Computed values

- BaNi₂Sb₂Zr in R3m: r²SCAN formation energy -0.75 eV atom⁻¹
- CoCuTiW in Pm: SevenNet-0 (machine-learned potential) (remark: doubtful: it relaxed to a cell whose proportions differ from the given one's by over 8%) formation energy -0.12 eV atom⁻¹